With DD-r2SCAN, we obtain for the lanthanum-chlorine pair (La<sub>Al</sub>–Cl<sub>O</sub>) in alpha-alumina (in its lowest form at each charge) (remark: not checked against measurements) an algebraically smallest eigenvalue of P<sub>ij</sub>, the elastic dipole tensor, in the +1 charge state with E<sub>F</sub> at the valence-band edge (positive if the crystal expands) of 38.5 eV, an intermediate principal value of the elastic dipole tensor (positive = expansive) for charge state +1, Fermi level at the VBM of 52.3 eV and a largest principal value of the elastic dipole tensor in charge state +1 with the Fermi level at the VBM (positive for lattice expansion) of 57.7 eV.
With r2SCAN, we obtain for the vacancy-carbon pair (V<sub>P</sub>–C<sub>P</sub>) in zinc-blende indium phosphide in F-43m (in its lowest form at each charge) a lowest principal elastic dipole moment at charge 0 (positive sign: defect expands the lattice) of -18.3 eV, a second-largest principal component of the elastic dipole tensor for charge state 0 (positive if the defect expands the lattice) of -12.2 eV and a P<sub>1</sub> in the 0 charge state (elastic dipole principal values ordered P<sub>1</sub> ≥ P<sub>2</sub> ≥ P<sub>3</sub>, positive for dilatation of the crystal) of -9.0 eV.
Calculations on the scandium-boron pair (Sc<sub>Al</sub>–B<sub>Al</sub>) in 2H-aluminum nitride (in its lowest form at each charge) with HSE06 (remark: not checked against measurements) yield an algebraically smallest eigenvalue of P<sub>ij</sub>, the elastic dipole tensor, in the -1 charge state with E<sub>F</sub> at the valence-band edge (positive if the crystal expands) of -12.2 eV, an intermediate principal value of the elastic dipole tensor (positive = expansive) for charge state -1, Fermi level at the VBM of 2.1 eV and a largest principal value of the elastic dipole tensor in charge state -1 with the Fermi level at the VBM (positive for lattice expansion) of 6.5 eV.
Calculations on the carbon-beryllium pair (C<sub>O</sub>–Be<sub>Ga</sub>) in beta-gallium oxide (in its lowest form at each charge) with HSE06 (remark: the pair may not be bound; not checked against measurements) yield an algebraically smallest eigenvalue of P<sub>ij</sub>, the elastic dipole tensor, in the -1 charge state with E<sub>F</sub> at the valence-band edge (positive if the crystal expands) of -13.6 eV, an intermediate principal value of the elastic dipole tensor (positive = expansive) for charge state -1, Fermi level at the VBM of 2.5 eV and a largest principal value of the elastic dipole tensor in charge state -1 with the Fermi level at the VBM (positive for lattice expansion) of 4.4 eV.
Calculations on the silicon-phosphorus pair (Si<sub>Hf</sub>–P<sub>Si</sub>) in hafnium silicate in I4<sub>1</sub>/amd (in its lowest form at each charge) with HSE06 (remark: not checked against measurements) yield an algebraically smallest eigenvalue of P<sub>ij</sub>, the elastic dipole tensor, in the -1 charge state with E<sub>F</sub> at the valence-band edge (positive if the crystal expands) of 6.3 eV, an intermediate principal value of the elastic dipole tensor (positive = expansive) for charge state -1, Fermi level at the VBM of 11.8 eV and a largest principal value of the elastic dipole tensor in charge state -1 with the Fermi level at the VBM (positive for lattice expansion) of 14.0 eV.
With DD-r2SCAN, we obtain for the gallium-cadmium pair (Ga<sub>i</sub>–Cd<sub>Ga</sub>) in wurtzite gallium nitride in P6<sub>3</sub>mc (in its lowest form at each charge) (remark: not checked against measurements) a lowest principal elastic dipole moment at charge 0 (positive sign: defect expands the lattice) of 22.2 eV, a second-largest principal component of the elastic dipole tensor for charge state 0 (positive if the defect expands the lattice) of 27.9 eV and a P<sub>1</sub> in the 0 charge state (elastic dipole principal values ordered P<sub>1</sub> ≥ P<sub>2</sub> ≥ P<sub>3</sub>, positive for dilatation of the crystal) of 48.3 eV.
With PBEsol, we obtain for the vacancy-hafnium pair (V<sub>Ga</sub>–Hf<sub>Ga</sub>) in zinc-blende gallium arsenide in F-43m (in the lowest form on its migration path) (remark: a rival form or path lies close; the same calculation in r2SCAN missed its lab check) an algebraically smallest eigenvalue of P<sub>ij</sub>, the elastic dipole tensor, in the -2 charge state with E<sub>F</sub> at the valence-band edge (positive if the crystal expands) of -5.5 eV, an intermediate principal value of the elastic dipole tensor (positive = expansive) for charge state -2, Fermi level at the VBM of -3.6 eV and a largest principal value of the elastic dipole tensor in charge state -2 with the Fermi level at the VBM (positive for lattice expansion) of -3.5 eV.
Calculations on the titanium-silicon pair (Ti<sub>Zr</sub>–Si<sub>Zr</sub>) in baddeleyite (zirconia) (in its lowest form at each charge) with r2SCAN (remark: the supercell may bias an open shell's anisotropy; not checked against measurements) yield an algebraically smallest eigenvalue of P<sub>ij</sub>, the elastic dipole tensor, in the -1 charge state with E<sub>F</sub> at the valence-band edge (positive if the crystal expands) of -10.1 eV, an intermediate principal value of the elastic dipole tensor (positive = expansive) for charge state -1, Fermi level at the VBM of -1.2 eV and a largest principal value of the elastic dipole tensor in charge state -1 with the Fermi level at the VBM (positive for lattice expansion) of 5.6 eV.
With DD-r2SCAN, we obtain for the vacancy-fluorine pair (V<sub>Si</sub>–F<sub>O</sub>) in zircon-type ZrSiO<sub>4</sub> (in its lowest form at each charge) (remark: the supercell may bias an open shell's anisotropy; not checked against measurements) a lowest principal elastic dipole moment at charge 0 (positive sign: defect expands the lattice) of -0.1 eV, a second-largest principal component of the elastic dipole tensor for charge state 0 (positive if the defect expands the lattice) of 3.7 eV and a P<sub>1</sub> in the 0 charge state (elastic dipole principal values ordered P<sub>1</sub> ≥ P<sub>2</sub> ≥ P<sub>3</sub>, positive for dilatation of the crystal) of 8.0 eV.
With HSEsol, we obtain for the potassium-boron pair (K<sub>i</sub>–B<sub>Si</sub>) in α-quartz silica in P3<sub>2</sub>21 (in its lowest form at each charge) (remark: the supercell may bias an open shell's anisotropy; not checked against measurements) an algebraically smallest eigenvalue of P<sub>ij</sub>, the elastic dipole tensor, in the +1 charge state with E<sub>F</sub> at the valence-band edge (positive if the crystal expands) of -3.2 eV, an intermediate principal value of the elastic dipole tensor (positive = expansive) for charge state +1, Fermi level at the VBM of 9.7 eV and a largest principal value of the elastic dipole tensor in charge state +1 with the Fermi level at the VBM (positive for lattice expansion) of 14.6 eV.
With DD-r2SCAN, we obtain for Mg on Si's site next to O on C's site in 4H-SiC in P63mc (in its lowest form at each charge) (remark: not checked against measurements) an algebraically smallest eigenvalue of P<sub>ij</sub>, the elastic dipole tensor, in the -1 charge state with E<sub>F</sub> at the valence-band edge (positive if the crystal expands) of 5.4 eV, an intermediate principal value of the elastic dipole tensor (positive = expansive) for charge state -1, Fermi level at the VBM of 8.4 eV and a largest principal value of the elastic dipole tensor in charge state -1 with the Fermi level at the VBM (positive for lattice expansion) of 17.9 eV.
With r2SCAN, we obtain for the titanium-fluorine pair (Ti<sub>Hf</sub>–F<sub>O</sub>) in ordered Hf<sub>0.5</sub>Zr<sub>0.5</sub>O<sub>2</sub> in Pc (an ordered alloy, in its lowest form at each charge) (remark: not checked against measurements) an algebraically smallest eigenvalue of P<sub>ij</sub>, the elastic dipole tensor, in the +1 charge state with E<sub>F</sub> at the valence-band edge (positive if the crystal expands) of -9.7 eV, an intermediate principal value of the elastic dipole tensor (positive = expansive) for charge state +1, Fermi level at the VBM of -4.6 eV and a largest principal value of the elastic dipole tensor in charge state +1 with the Fermi level at the VBM (positive for lattice expansion) of -0.6 eV.
With r2SCAN, we obtain for the vacancy-lanthanum pair (V<sub>O</sub>–La<sub>Hf</sub>) in monoclinic hafnium oxide in P2<sub>1</sub>/c (in its lowest form at each charge) (remark: not checked against measurements) an algebraically smallest eigenvalue of P<sub>ij</sub>, the elastic dipole tensor, in the -1 charge state with E<sub>F</sub> at the valence-band edge (positive if the crystal expands) of 5.1 eV, an intermediate principal value of the elastic dipole tensor (positive = expansive) for charge state -1, Fermi level at the VBM of 14.2 eV and a largest principal value of the elastic dipole tensor in charge state -1 with the Fermi level at the VBM (positive for lattice expansion) of 21.1 eV.
With r2SCAN, we obtain for the zinc-chlorine pair (Zn<sub>Cu</sub>–Cl<sub>O</sub>) in cuprite (cuprous oxide) (in its lowest form at each charge) (remark: the supercell may bias an open shell's anisotropy; not checked against measurements) an algebraically smallest eigenvalue of P<sub>ij</sub>, the elastic dipole tensor, in the +1 charge state with E<sub>F</sub> at the valence-band edge (positive if the crystal expands) of 10.6 eV, an intermediate principal value of the elastic dipole tensor (positive = expansive) for charge state +1, Fermi level at the VBM of 10.9 eV and a largest principal value of the elastic dipole tensor in charge state +1 with the Fermi level at the VBM (positive for lattice expansion) of 14.4 eV.
With r2SCAN, we obtain for the vacancy-carbon pair (V<sub>O</sub>–C<sub>O</sub>) in α-quartz germanium dioxide in P3<sub>1</sub>21 (in the lowest form on its migration path) (remark: a rival form or path lies close; the supercell may bias an open shell's anisotropy; not checked against measurements) a lowest principal elastic dipole moment at charge 0 (positive sign: defect expands the lattice) of -4.5 eV, a second-largest principal component of the elastic dipole tensor for charge state 0 (positive if the defect expands the lattice) of -0.3 eV and a P<sub>1</sub> in the 0 charge state (elastic dipole principal values ordered P<sub>1</sub> ≥ P<sub>2</sub> ≥ P<sub>3</sub>, positive for dilatation of the crystal) of 3.2 eV.
Calculations on Rh on Zn's site in wurtzite ZnO in P63mc (in its lowest form at each charge) with HSE06 (remark: not checked against measurements) yield a lowest principal elastic dipole moment at charge 0 (positive sign: defect expands the lattice) of 5.0 eV, a second-largest principal component of the elastic dipole tensor for charge state 0 (positive if the defect expands the lattice) of 5.2 eV and a P<sub>1</sub> in the 0 charge state (elastic dipole principal values ordered P<sub>1</sub> ≥ P<sub>2</sub> ≥ P<sub>3</sub>, positive for dilatation of the crystal) of 5.2 eV.
Calculations on a platinum substitutional in diamond (carbon) (in its lowest form at each charge) with DD-r2SCAN (remark: the spin is unsure) yield a lowest principal elastic dipole moment at charge 0 (positive sign: defect expands the lattice) of 29.7 eV, a second-largest principal component of the elastic dipole tensor for charge state 0 (positive if the defect expands the lattice) of 30.8 eV and a P<sub>1</sub> in the 0 charge state (elastic dipole principal values ordered P<sub>1</sub> ≥ P<sub>2</sub> ≥ P<sub>3</sub>, positive for dilatation of the crystal) of 66.4 eV.
Calculations on the vacancy-zinc pair (V<sub>O</sub>–Zn<sub>In</sub>) in bixbyite indium oxide (in its lowest form at each charge) with r2SCAN (remark: not checked against measurements) yield an algebraically smallest eigenvalue of P<sub>ij</sub>, the elastic dipole tensor, in the +1 charge state with E<sub>F</sub> at the valence-band edge (positive if the crystal expands) of -5.1 eV, an intermediate principal value of the elastic dipole tensor (positive = expansive) for charge state +1, Fermi level at the VBM of -1.5 eV and a largest principal value of the elastic dipole tensor in charge state +1 with the Fermi level at the VBM (positive for lattice expansion) of 0.4 eV.
Calculations on the vacancy-titanium pair (V<sub>Al</sub>–Ti<sub>Al</sub>) in zinc-blende aluminum arsenide in F-43m (in the lowest form on its migration path) with HSE06 (remark: not checked against measurements) yield an algebraically smallest eigenvalue of P<sub>ij</sub>, the elastic dipole tensor, in the -2 charge state with E<sub>F</sub> at the valence-band edge (positive if the crystal expands) of -4.8 eV, an intermediate principal value of the elastic dipole tensor (positive = expansive) for charge state -2, Fermi level at the VBM of -3.3 eV and a largest principal value of the elastic dipole tensor in charge state -2 with the Fermi level at the VBM (positive for lattice expansion) of -2.0 eV.
With HSEsol, we obtain for the magnesium-aluminum pair (Mg<sub>Si</sub>–Al<sub>Si</sub>) in beta-silicon nitride in P6<sub>3</sub>/m (in its lowest form at each charge) (remark: the pair may not be bound; the supercell may bias an open shell's anisotropy; not checked against measurements) an algebraically smallest eigenvalue of P<sub>ij</sub>, the elastic dipole tensor, in the -2 charge state with E<sub>F</sub> at the valence-band edge (positive if the crystal expands) of 17.9 eV, an intermediate principal value of the elastic dipole tensor (positive = expansive) for charge state -2, Fermi level at the VBM of 25.8 eV and a largest principal value of the elastic dipole tensor in charge state -2 with the Fermi level at the VBM (positive for lattice expansion) of 26.8 eV.
Calculations on beryllium at the gallium position in CuAu-I ordered In<sub>0.5</sub>Ga<sub>0.5</sub>As (an ordered alloy, in its lowest form at each charge) with HSE06 (remark: not checked against measurements) yield an algebraically smallest eigenvalue of P<sub>ij</sub>, the elastic dipole tensor, in the -1 charge state with E<sub>F</sub> at the valence-band edge (positive if the crystal expands) of -6.7 eV, an intermediate principal value of the elastic dipole tensor (positive = expansive) for charge state -1, Fermi level at the VBM of -6.7 eV and a largest principal value of the elastic dipole tensor in charge state -1 with the Fermi level at the VBM (positive for lattice expansion) of -4.0 eV.
Calculations on the cobalt-carbon pair (Co<sub>i</sub>–C<sub>Si</sub>) in silicon-I (in its lowest form at each charge) with DD-r2SCAN (remark: the pair may not be bound) yield an algebraically smallest eigenvalue of P<sub>ij</sub>, the elastic dipole tensor, in the +1 charge state with E<sub>F</sub> at the valence-band edge (positive if the crystal expands) of -12.6 eV, an intermediate principal value of the elastic dipole tensor (positive = expansive) for charge state +1, Fermi level at the VBM of -12.4 eV and a largest principal value of the elastic dipole tensor in charge state +1 with the Fermi level at the VBM (positive for lattice expansion) of -11.5 eV.
With DD-r2SCAN, we obtain for vanadium (V, which isn't a vacancy) on Si's site in Si2N2O in Cmc21 (in its lowest form at each charge) (remark: the supercell may bias an open shell's anisotropy; not checked against measurements) an algebraically smallest eigenvalue of P<sub>ij</sub>, the elastic dipole tensor, in the -1 charge state with E<sub>F</sub> at the valence-band edge (positive if the crystal expands) of 7.1 eV, an intermediate principal value of the elastic dipole tensor (positive = expansive) for charge state -1, Fermi level at the VBM of 11.7 eV and a largest principal value of the elastic dipole tensor in charge state -1 with the Fermi level at the VBM (positive for lattice expansion) of 16.6 eV.
With DD-r2SCAN, we obtain for the beryllium-beryllium pair (Be<sub>B</sub>–Be<sub>B</sub>) in c-boron nitride (in its lowest form at each charge) (remark: the spin is unsure; not checked against measurements) a lowest principal elastic dipole moment at charge 0 (positive sign: defect expands the lattice) of 4.8 eV, a second-largest principal component of the elastic dipole tensor for charge state 0 (positive if the defect expands the lattice) of 18.5 eV and a P<sub>1</sub> in the 0 charge state (elastic dipole principal values ordered P<sub>1</sub> ≥ P<sub>2</sub> ≥ P<sub>3</sub>, positive for dilatation of the crystal) of 18.7 eV.